Computed values

PBEsol run on orthorhombic Al2CuRu (space group Amm2, orthorhombic), -3% biaxial strain in the (001) plane finished: maximum first-shell Cu–neighbour separation r_max = 3.168 Å, strain component in the direction normal to (001) = 4.096 %
PBE run on triclinic MnCuO2 (space group P-1, triclinic), +3% uniaxial strain along [001] finished: maximum first-shell Cu–neighbour separation r_max = 1.868 Å, average transverse strain = -1.325 %
LDA run on η2-CuAl (space group C2/m, monoclinic), -1.2% uniaxial strain along [001] finished: maximum first-shell Cu–neighbour separation r_max = 2.696 Å, average transverse strain = 0.326 %
PBEsol run on InCu7O4 (space group P2/m) finished: maximum first-shell Cu–neighbour separation r_max = 1.862 Å
PBEsol run on Ag3AuCu2Sn2 (space group Amm2), -0.75% biaxial strain in the (001) plane finished: maximum first-shell Cu–neighbour separation r_max = 3.218 Å, strain component in the direction normal to (001) = 1.149 %
PBEsol run on orthorhombic CuBaF4 (space group Cmc2_1, orthorhombic), -2% uniaxial strain along [100] finished: maximum first-shell Cu–neighbour separation r_max = 2.138 Å
PBE run on monoclinic SnCdCu2O4 (space group C2/m, monoclinic), +1.5% biaxial strain in the (001) plane finished: maximum first-shell Cu–neighbour separation r_max = 1.892 Å, strain component in the direction normal to (001) = -1.540 %
PBEsol run on orthorhombic Sn2CuAu (space group Imm2, orthorhombic), -0.5% uniaxial strain along [010] finished: maximum first-shell Cu–neighbour separation r_max = 2.835 Å, average transverse strain = 0.143 %
r²SCAN run on spinel TiCrCuS4 (space group Imma, orthorhombic), +0.5% biaxial strain in the (100) plane finished: maximum first-shell Cu–neighbour separation r_max = 2.265 Å, strain component in the direction normal to (100) = -0.396 %
r²SCAN run on orthorhombic SnCuAg2 (space group Pmm2, orthorhombic) finished: maximum first-shell Cu–neighbour separation r_max = 3.007 Å
PBE run on monoclinic Cu3Ni2 (space group C2/m, monoclinic), -2.4% biaxial strain in the (001) plane finished: maximum first-shell Cu–neighbour separation r_max = 2.601 Å, strain component in the direction normal to (001) = 2.693 %
PBEsol run on monoclinic BiCo2CuO4 (space group C2/m, monoclinic), at 5 GPa finished: maximum first-shell Cu–neighbour separation r_max = 2.134 Å, volume change = -2.792 %
PBEsol run on orthorhombic Co2CuO2S2 (space group Imma, orthorhombic) finished: maximum first-shell Cu–neighbour separation r_max = 2.235 Å
PBE run on orthorhombic NbCu2KSe4 (space group Ama2, orthorhombic), at 4 GPa finished: maximum first-shell Cu–neighbour separation r_max = 2.414 Å, volume change = -12.74 %
PBE run on orthorhombic GaCuAsBr (space group I2_12_12_1, orthorhombic), -1.5% uniaxial strain along [100] (remark: doubtful) finished: maximum first-shell Cu–neighbour separation r_max = 2.640 Å
PBEsol run on orthorhombic CuAgCo (space group Imm2, orthorhombic), at 3 GPa finished: maximum first-shell Cu–neighbour separation r_max = 2.888 Å, volume change = -1.838 %
PBEsol run on monoclinic Al6Cu4CoIr (space group P2/m, monoclinic), at 8 GPa finished: maximum first-shell Cu–neighbour separation r_max = 2.404 Å, volume change = -4.976 %
PBE run on orthorhombic CuGe3Te4 (space group Cmmm, orthorhombic), at 8 GPa finished: maximum first-shell Cu–neighbour separation r_max = 2.747 Å, volume change = -10.88 %
PBEsol run on triclinic SnZnCu2STe3 (space group P1, triclinic) finished: maximum first-shell Cu–neighbour separation r_max = 2.580 Å
r²SCAN run on Au5Cu3Sn8 (space group C2/m), +1.5% biaxial strain in the (001) plane finished: maximum first-shell Cu–neighbour separation r_max = 2.797 Å, strain component in the direction normal to (001) = -1.622 %
PBE run on monoclinic Sn2NiCu3Ag2 (space group Pm, monoclinic), -1.2% biaxial strain in the (001) plane finished: maximum first-shell Cu–neighbour separation r_max = 3.236 Å, strain component in the direction normal to (001) = 1.728 %
r2SCAN+D3(BJ) run on monoclinic GaCuI4 (space group P2/m, monoclinic), at 1.5 GPa finished: maximum first-shell Cu–neighbour separation r_max = 2.792 Å, volume change = -5.757 %
PBEsol run on Cu3TaAs2I2 (space group Cmm2), +1.5% biaxial strain in the (010) plane, other dimensions held (remark: doubtful) finished: maximum first-shell Cu–neighbour separation r_max = 3.112 Å
PBE+D3(BJ) run on CuAlF4 (space group Cmmm), at 1 GPa finished: maximum first-shell Cu–neighbour separation r_max = 2.172 Å, volume change = -2.264 %